Computed values

Q: What does r²SCAN ΔSCF give for Ir on Hf's site in monoclinic HfO2 (P21/c) (charge -3, atom: Hf with 7 O at 2.06 to 2.32 Å and 1 Ir at 2.66 Å, 2.7 Å from the defect) (remark: such values missed their lab check, which had only other elements; the frozen core may make Hf's shifts 10 to 20% too large)?
A: The Hf 4f core-level binding energy shift from the defect-free crystal is -1.09 eV, the Hf 4f initial-state CLS vs. defect-free bulk is -0.80 eV and the screening contribution to the Hf 4f binding-energy shift with respect to the pristine crystal is -0.29 eV.